DFT results

PBEsol gives MgZrCu4 in #216 a cell volume per atom of 14.1 Å3/atom.
vdW-DF3-opt2 predicts that Hf4ZnSnC2 in P-6m2 has a cell volume per atom of 16.7 Å3/atom.
PET-OMat-S (machine-learned potential) predicts that PdPt2As2 in #166 has a cell volume per atom of 17.9 Å3/atom.
PET-OMAD-S (machine-learned potential) predicts that CdHg6Te7 in #160 has a cell volume per atom of 34.6 Å3/atom.
SevenNet-l3i5 (machine-learned potential) predicts that Ru2Pd4NiPtGe4 in I-42m has a cell volume per atom of 15.4 Å3/atom.
PBEsol predicts that Li2Ca2PAs in P-6m2 has a cell volume per atom of 19.4 Å3/atom.
vdW-DF-cx gives ordered Ga0.25Al0.75P0.75Sb0.25 in #38 a cell volume per atom of 22.5 Å3/atom.
PBEsol gives Mg2OS in #59 a cell volume per atom of 13.8 Å3/atom.
PET-OMAD-S (machine-learned potential) gives PdCuS2 in #53 a cell volume per atom of 17.8 Å3/atom.
HSE06 gives TaRuCoZn in #216 a cell volume per atom of 13.5 Å3/atom.
HSE06 gives SnSi7Ge2 in Cm a cell volume per atom of 21.9 Å3/atom.
PBEsol predicts that Te5Se in P1 has a cell volume per atom of 30.6 Å3/atom.
r2SCAN predicts that InGa2PAs2 in I-4m2 has a cell volume per atom of 23.7 Å3/atom.
PBEsol gives Au5AgGa in #123 a cell volume per atom of 17.5 Å3/atom.
MS-PBEl gives TaVSi2As2 in #99 a cell volume per atom of 15.1 Å3/atom.
r2SCAN+SOC gives LaV2Si2C in #123 a cell volume per atom of 15.4 Å3/atom.